We ran EAM (force field) on Fe2CoPt intermetallic (Pmm2, #25) (remark: doubtful: it relaxed to a cell whose proportions differ from the given one's by over 8%) and found that its min. optical phonon freq. at Γ (imag. as negative) is 82.82 cm-1.